According to SCAN, monoclinic Sr4Ru7Sb8 (No. 12) has a V/N of 23.0 Å³/atom.